Calculations on an ordered monolayer of the phosphonic acid C6H2F5O3P (R-PO(OH)2 → RPO3H* + H*, R = pentafluorophenyl, H* on a surface anion) on bare rutile SnO2(110) (1-molecule cell, 2.33 molecules/nm²) with rev-vdW-DF2 (remark: this kind of calculation missed its lab check; sensitive to the slab's thickness; such tilts were far too large; protons moved, so the layer isn't quite the equation's product) yield a tilt angle of the tails relative to the surface normal of 40 degrees.

Calculations on solid Re(Me)4O (molecular solid, C2/c, 2 f.u. per primitive cell) with r2SCAN-D4//rev-vdW-DF2 (remark: the same calculation in rev-vdW-DF2 missed its lab check on differences between like compounds; melting and decomposition are ignored; this method overstates metal-organics' vapor pressures, on average over tenfold) yield a log10(p_vap/Pa) at -50 °C of -1.2, a log10(p_vap/Pa) at 0 °C of 1.7, a log10(p_vap/Pa) at 25 °C of 2.8, a log10(p_vap/Pa) at 50 °C of 3.7 and a solid–vapour equilibrium temperature at 1 Torr of 282 K.

Calculations on a Ga dangling bond (backed by two As and one O) with added SH near the interface of Al2O3 on cation-terminated In0.5Ga0.5As(001) (0.3 Å into the In0.5Ga0.5As from interface 2, the lower cation-terminated (001) face of In0.5Ga0.5As against Al2O3) with r2SCAN (remark: one site in one model; the site was built around H, so may be tight; a lower structure may be missing; the passivant also bonds to other atoms; not checked against measurements) yield a binding energy (positive if bound) relative to a free SH radical, charge 0 before and after of 3.06 eV, a binding energy (bound if positive) w.r.t. the free SH radical, p-type limit with E_F at the VBM of In0.5Ga0.5As of 2.19 eV, a SH-radical binding energy, positive if bound, Fermi level at the gap center of In0.5Ga0.5As of 2.29 eV and an E_b (positive = bound) vs. free SH radical, E_F = E_CBM of In0.5Ga0.5As of 2.38 eV.

With HSE06, we obtain for a substitutional Mn impurity at the Ti site (Mn_Ti) in rutile TiO2 (charge 0, spin 3/2, about D2h symmetry, nucleus: O with 1 Mn at 1.93 Å and 2 Ti at 1.94 to 1.99 Å, 1.93 Å from the atom with the most spin, mean of 2 alike) a principal component of A(¹⁷O) with the smallest absolute value of -0.26 MHz, a ¹⁷O HFC principal value A_ii (second largest in magnitude) of 1.36 MHz, a largest-magnitude principal value of the ¹⁷O hyperfine tensor of 7.83 MHz and a core contribution to the ¹⁷O Fermi contact term of -0.78 MHz.

With RPBE on r2SCAN geometries, we obtain for one impact of a neutral 75 eV Ar atom on Si(100)-(2×1), with one Br on each dimer atom (incident along the normal, aimed at a point 0.1 Å from the highest Si atom, on a line that passes 0.77 Å from Br 2.1 Å above the top and 0.10 Å from Si at the top, slab at 0 K, at the moment of the greatest force on the projectile) (remark: not checked against measurements; one trajectory, not a mean) an E_pot − E_pot(slab at rest, projectile at ∞) of 35.32 eV.

Calculations on one N2 molecule on free-standing pristine monolayer InSe (in its well within the opening) with r2SCAN+rVV10 yield a center-of-mass distance from the midplane of the sheet of 0.00 angstrom, a molecular tilt angle relative to the sheet normal of 90 degrees, an atoms-in-molecules (AIM) net charge of the molecule of -0.43 e, a nearest N–In distance (N in the molecule, In in the sheet) of 2.65 angstrom, a d(N–N) in the molecule of 1.118 angstrom and an in-plane dilation Δr of the opening, as the mean displacement of the closest atoms away from the guest of 0.25 angstrom.

With r2SCAN molecular dynamics, we obtain for one impact of a neutral 25 eV He atom on bare W(100) (incident along the normal, on a line that passes 0.90 Å from W at the top and 1.31 Å from W 1.5 Å below the top, slab at 0 K, depths below the host's highest atom, negative above it) (remark: one trajectory, not a mean) a ΔPE at 12.7 fs of 7.71 eV, a ΔPE at 15.1 fs of 7.51 eV, a ΔPE at 40.7 fs of 19.88 eV, a ΔPE at 47.9 fs of 8.96 eV, a ΔPE at 96.4 fs of 15.65 eV and a ΔPE at 191.6 fs of 14.85 eV.

Calculations on a substitutional Ag impurity at the Mo site (Ag_Mo) in 3R-MoS2 (R3m, #160) with DD-RSH-CAM (remark: a lower state may be missing) yield a lowest stable charge state of -2 e.

With ωB97M-V/C-PCM//B3LYP-D4 with no outer waters and a literature proton hydration energy, we obtain for the aqueous equilibrium [Ru(C10H12N2O8)(H2O)]⁻ ⇌ [Ru(C10H12N2O8)(OH)]²⁻ + H⁺ (ligand, in any protonation state: ethylenediaminetetraacetate) (remark: the same calculation in ωB97M-V/SMD missed its lab check) a pKa value at 25 °C of 10.7.

With r2SCAN, we obtain for a Ga atom (bonded to 5 O; to 4 O without the defect; 3.46 Å from the defect) at interstitial H (charge +1; as a hydroxyl; nearest metals Ga at 2.3 Å, Ga at 2.7 Å, In at 2.7 Å, Ga at 2.8 Å and Ga at 2.9 Å) in amorphous ternary oxide containing indium and gallium in a mole ratio of 1 to 2 (remark: not checked against measurements; a learned potential made the glass; includes a lasting rearrangement of the glass; without the cell's charged background, about 0.2 eV higher per unit of positive charge; with the core hole its sign may differ) a Ga 1s XPS binding energy shift (initial-state approximation) referenced to the mean of all Ga sites in the defect-free film of -0.12 eV and an initial-state Ga 1s core-level binding energy shift relative to the same atom in the defect-free structure of -0.16 eV.

With PBEsol, we obtain for Pd at an interstitial site (Pd_i) in m-ZrO2 (minimum-energy geometry along the jump path) (remark: not checked against measurements) a P_min (q = +2, E_F at VBM), lowest principal value of the elastic dipole tensor P_ij (P > 0 for expansion) of 5.3 eV, an intermediate principal value of the elastic dipole tensor (positive = expansive) for charge state +2, Fermi level at the VBM of 13.9 eV and a highest principal component of the elastic dipole tensor, P_max (charge state +2, Fermi level at the valence band maximum, positive for expansion of the host) of 14.0 eV.

With RPBE, we obtain for Ru (Fm-3m, #225) ([111] tensile test at a constant confining pressure of 8 GPa, other stresses relaxed, stress and strain measured from the hydrostatically compressed state) (remark: past the first instability in r2SCAN) a σ_true (tension, ε = 5%) of 25.7 GPa, a σ_true (tension, ε = 7.5%) of 35.2 GPa, a σ_true (tension, ε = 10%) of 42.4 GPa, a σ_true (tension, ε = 12.5%) of 47.6 GPa, a σ_true (tension, ε = 15%) of 50.8 GPa and a σ_true (tension, ε = 17.5%) of 52.4 GPa.

Calculations on O_i near the a-Al2O3/1L-MoS2 interface (0.2 Å into the monolayer MoS2 from interface 1, bonded to 1 S at charge 0, bonded to 1 Al + 1 S at charge -2, Fermi level at the VBM of monolayer MoS2, against O2 molecules) with HSE06+D3(BJ) (remark: one site in one model; includes a wider rearrangement of the stack; not converged with the cell's size; not checked against measurements) yield a ΔE_f, charge state -1 of 1.57 eV and a ΔE_f, charge state -2 of 3.81 eV.

Calculations on the splitting of surface-bound AlI3 into surface-bound AlI2 and I on the Al/Ni-terminated (110) face of NiAl already carrying 7.5 adsorbed chlorine atoms per square nanometer (lateral cell area: 0.94 nm²) with harmonic transition-state theory on optB88-vdW//rev-vdW-DF2 (remark: the same calculation in rev-vdW-DF2 missed its lab check on clean surfaces' barriers; it may split as it lands; the saddle has no imaginary mode on a rigid slab; may be too fast, as any rise to the separated fragments isn't counted) yield a log10 of the forward rate coefficient in s⁻¹ at 200 °C of 7.5, a log10 of the forward rate coefficient in s⁻¹ at 300 °C of 8.4 and a log10 of the forward rate coefficient in s⁻¹ at 400 °C of 9.0.

With PBEsol ΔSCF on r2SCAN+rVV10 geometries, we obtain for an O atom (in a molecule with no bond to the surface; bonded to H and O; accepting an H bond from O) of intact adsorbed H2O2 on hydroxylated α-Al2O3(0001), with 15.3 bridging OH per nm² (coverage 0.73 per nm²) (remark: not checked against measurements; less sure, as electrons probably drifted into a level that the hole pulls down) a BE(O 1s) − BE(O 1s of O bonded to H and O in gaseous H2O2) of -1.92 eV.

With rev-vdW-DF2, we obtain for an ordered monolayer of the carboxylic acid C13H26O2 (R-COOH → RCOO* + ½ H2, R = dodecyl) on bare Ni(111) substrate (1-molecule cell, 3.85 molecules/nm²) (remark: this kind of calculation missed its lab check) an adlayer thickness from the outermost atom of the uncoated surface to that of the adsorbates, disregarding hydrogen of 13.0 angstrom.

Calculations on the As-Ca pair (As_N–Ca_Ga) in GaN (charge 0, spin 1/2, about C3v symmetry, nucleus: N with 4 Ga at 1.94 to 1.97 Å, 3.18 Å from the atom with the most spin, mean of 3 alike) with r2SCAN on HSE06 geometries (remark: in a test radical the isotropic part was over 25% off the all-electron value) yield an a_iso(¹⁴N) of 9.27 MHz and an axial part b of the ¹⁴N hyperfine interaction (A∥ = a_iso + 2b) of 3.37 MHz.

Calculations on an N atom (in C4H11NSi; bonded to 2 C and Si, and to Ir of the surface) of reacted SiH3(NEt2) (split into C4H11NSi (on Ir and O), OH (with O from the slab, with no bond to the surface) and H (on Ir)) on (2×2)-O_fcc/Ir(111) at θ_O = 0.25 (θ = 0.98 nm⁻²) with RPBE ΔSCF on r2SCAN+rVV10 geometries (remark: its lab check passed, but had no case like this; other products may be lower) yield a N 1s BE (vs. E_F, one-point calibration to experiment) of 398.46 eV.

With r2SCAN+rVV10, we obtain for a single Mo adatom on bare hexagonal La2O3(0001) (not reacted with the substrate) (remark: this method missed its lab check) a single-atom adsorption strength relative to the gas-phase atom (higher = more strongly bound) of 0.81 eV.

With RPBE, we obtain for an ordered alloy with Cd on 1 of 8 In sites in InP (F-43m) (neutral In7CdP8 cell of symmetry F-43m, in shear on (111) along [11-2], other stresses relaxed) a true stress in shear at 21% strain of 3.03 GPa, a true stress in shear at 24.5% strain of 3.34 GPa, a true stress in shear at 28% strain of 3.59 GPa, a true stress in shear at 31.5% strain of 3.78 GPa, a true stress in shear at 35% strain of 3.94 GPa and a true stress in shear at 38.5% strain of 4.06 GPa.

With r2SCAN, we obtain for an In atom (neighbours O at 2.14, 2.14, 2.17, 2.22, 2.24 and 2.32 Å; nearest metal Zn at 3.09 Å; 4.32 Å from the defect) at an O vacancy holding one H (charge 0; as H on metal; the missing O was bonded to 3 In; nearest metals In at 2.3 Å, In at 2.3 Å, In at 3.0 Å, Zn at 3.2 Å and Ga at 3.2 Å) in InGaZnO4 (amorphous, low density, 4.75 g/cm³) (remark: not checked against measurements; a learned potential made the glass; this method's Ga and In couplings were 30 to 70% too small in two measured radicals; the isotropic part lacks core polarization; this form is never the stable one in HSE06) a Fermi contact term for ¹¹⁵In of 48.6 MHz, a smallest-magnitude eigenvalue of the In-115 hyperfine matrix of 47.6 MHz, an intermediate-magnitude principal value of the ¹¹⁵In hyperfine tensor of 48.1 MHz and a largest-magnitude principal value of the ¹¹⁵In hyperfine tensor of 50.3 MHz.

With CCSD(T)//ωB97X-D3(BJ), we obtain for the gas-phase ligand-exchange reaction AlH2(C2H5) + BH3 → AlH3 + BH2CH2CH3 (remark: not checked against measurements) a heat of reaction ΔH at 298 K of -19.1 kJ/mol.

With HISS, we obtain for an N vacancy near the interface of Si3N4 on Si(001) (2.1 Å into the amorphous Si3N4 from interface 1) (remark: one site in one model; shallow levels aren't counted; the defect moves or rebonds away from this site) a Fermi-level-independent charge state within the band gap of Si of 1 e.

Calculations on a C dangling bond (backed by three Si) with P in place of the C near the interface of Al2O3 on 4H-SiC(0001) (1.1 Å into the 4H-SiC from interface 2, the C face, (000-1), of 4H-SiC against Al2O3) with HISS (remark: one site in one model; shallow levels aren't counted) yield a lowest-energy charge state throughout the 4H-SiC gap of 0.00 e.